{"formula": "Mn_Si at the CoSi₂(111) (Si-terminated)/TaN(0001) (WC-type, N-terminated) coincidence interface", "case": "one impurity atom per 0.86 nm², near-coincidence match of 7:12 surface cells, in-plane rotation 10.9°, misfit accommodated by straining TaN -2.2% and -2.2%", "xc": "PBEsol", "remark": "the same calculation in r2SCAN missed its lab check; an idealized interface, with no sites tried inside the TaN; a lower structure may exist; the clean interface may be only metastable; the conductor would break within itself first; the fracture surfaces are metastable", "Rice-Wang strengthening energy per solute atom (positive = strengthening, negative = embrittling), solute remaining on the TaN surface [eV]": 0.16}
{"formula": "O diffusion along the Σ3 (112)[1-10] symmetric tilt grain boundary in bcc Ta", "xc": "PBEsol", "remark": "the same calculation in r2SCAN missed its lab check", "energy penalty for substitutional occupancy by O relative to its most stable state there [eV]": 2.21, "interstitial oxygen energy relative to the most stable oxygen state there [eV]": 0.00}
{"formula": "a-In-Zn-O (cation ratio In:Zn = 2:1)", "case": "O atom (bonded to 2 In and 2 Zn; 2.97 Å from the defect) at an O vacancy holding two H (charge 0; as two H on metals; the missing O was bonded to 1 In and 2 Zn; nearest metals Zn at 2.0 Å, In at 2.1 Å, Zn at 2.3 Å, In at 3.4 Å and In at 3.4 Å)", "xc": "HSE06 on r2SCAN geometries", "remark": "such values missed their lab check; a learned potential made the glass", "electric quadrupole coupling constant C_Q of the O-17 nucleus [MHz]": 3.89}
{"formula": "O_i in amorphous InGaZnO₄ with a low mass density of 5.53 g/cm³", "case": "at a site where it rests at charge 0 as a peroxide ion, with O bonded to Zn at 2.00 Å, In at 2.16 Å, and O bonded to Zn at 2.06 Å, Zn at 2.11 Å, In at 2.28 Å", "xc": "r2SCAN", "remark": "a learned potential made the glass; not checked against measurements, and a related check on crystals missed; the RPA puts such levels lower in energy; one site in one model; includes a lasting rearrangement of the glass", "charge-state transition level (0/2−) under the CBM [eV]": 0.80}
{"formula": "α-cristobalite SiO₂(101) slab carrying 4.9 OCH₃ per nm² of surface", "case": "Al atom (in C2H6Al; bonded to 2 C, and to 2 O of the surface) of reacted AlMe3 (split into C2H6Al (on O) and C2H6 (with CH3 from the slab, with no bond to the surface)), at a coverage of 0.61/nm²", "xc": "PBEsol ΔSCF on r2SCAN+rVV10 geometries", "remark": "not checked against measurements; other products may be lower", "E_B(Al 2p3/2) − E_B(Al 2p3/2, Al bonded to 3 C in gaseous AlMe3) [eV]": -1.61}
{"formula": "α-quartz GeO₂", "sg": "P3₁21", "case": "(N_O–Hᵢ) defect complex, charge +1, spin 1/2, about C1 symmetry, nucleus: Ge with 3 O at 1.71 to 1.73 Å and 1 N at 1.91 Å, 1.91 Å from the atom with the most spin, mean of 2 alike", "xc": "r2SCAN on HSE06 geometries", "remark": "the isotropic part lacks core polarization", "isotropic ⁷³Ge hyperfine constant [MHz]": 12.7, "b(⁷³Ge) (hyperfine tensor with A∥ = a + 2b) [MHz]": 0.66}
{"formula": "zinc-blende AlAs", "case": "(C_As–V_As) defect complex, q = +2", "xc": "r2SCAN", "Bader charge on a single Al atom at 1.6 Å from the defect centre [e]": 1.99, "average net Bader charge of 2 aluminum atoms at a distance of 2.9 Å from the defect centre [e]": 2.06, "Bader charge on a single As atom at 3.4 Å from the defect centre [e]": -1.96, "average net Bader charge of 2 aluminum atoms at a distance of 3.7 Å from the defect centre [e]": 1.88, "Bader charge on a single Al atom at 3.9 Å from the defect centre [e]": 2.06, "average net Bader charge of 2 arsenic atoms at a distance of 4.4 Å from the defect centre [e]": -1.98}
{"formula": "wurtzite GaN", "sg": "P6₃mc", "case": "(Fe_Ga–In_Ga) defect complex, total magnetic moment 5 μB for q = 0 and 4 μB for q = -1, metastable configuration at q = -1", "xc": "HISS", "remark": "such barriers missed their lab check, and real ones can be far lower", "classical barrier to electron trapping by the defect in charge state 0, from configuration-coordinate curves [eV]": 0.20, "Marcus barrier for electron capture in charge state 0 [eV]": 0.17, "height of the crossing point above the initial-state minimum in the configuration coordinate diagram, hole capture at q = -1 [eV]": 1.92, "ΔE_b for h⁺ capture (Marcus), initial charge state -1 [eV]": 1.92}
{"formula": "reaction iPr-amd* → CH3CH(CH3)NC(CH3)NC(CH3)CH3* + H* on Al-terminated Ni2Al3(10-11)", "case": "iPr-amd: N,N'-diisopropylacetamidinate", "xc": "rev-vdW-DF2", "d_TS(C-H), breaking bond [Å]": 1.65, "magnitude of the imaginary vibrational wavenumber at the saddle point, slab kept rigid [cm⁻¹]": 568, "q_Bader(ads) at the TS [e]": -2.50, "zero-point vibrational energy correction to the forward reaction barrier [eV]": -0.23}
{"formula": "rhombohedral BaTiO3", "sg": "R3m", "case": "interstitial N", "xc": "r2SCAN", "nearest-neighbour N–O distance, charge state +5 [Å]": 1.26, "nearest-neighbour N–O distance, charge state +3 [Å]": 1.28, "nearest-neighbour N–O distance, charge state +2 [Å]": 1.37, "nearest-neighbour N–O distance, charge state 0 [Å]": 1.31, "nearest-neighbour N–O distance, charge state -1 [Å]": 1.38}
{"formula": "clean Ir(111)", "case": "ordered monolayer of the carboxylic acid C7HF5O2 (R-COOH → RCOO* + ½ H2, R = pentafluorophenyl), coverage 3.93 molecules nm⁻², 2 per surface cell", "xc": "optB88-vdW on rev-vdW-DF2 geometries", "remark": "not checked against measurements; a thicker slab probably binds a little more strongly", "monolayer formation energy per molecule from the uncoated substrate and the vapor (negative values favorable) [eV]": -1.55}
{"formula": "amorphous ZrF4", "case": "reaction Zr(C2H5)* + F* + Zn(C2H5)2(g) → Zr(C2H5)2* + ZnF(C2H5)(g) at a top Zr atom (originally bonded to 6 F), 1.39 nm² cell", "xc": "r2SCAN+rVV10", "remark": "not checked against measurements; one site of one small amorphous model", "reaction energy of the ligand's uptake [eV]": 1.31}